Calculations on monoclinic Ni₉Hf₇Ti₂ (Cm) with DFT (PBEsol) (remark: doubtful: the cell and its end members may not have kept one structure) yield a NiTi–NiHf mixing energy (P31m endmembers as reference) of 13.58 meV per atom. Calculations on Ni9Hf4Ti5 (P31m) with SCAN (remark: doubtful: it includes the strain energy of another functional's geometry) yield a NiTi–NiHf mixing energy (P31m endmembers as reference) of -6.116 meV per atom.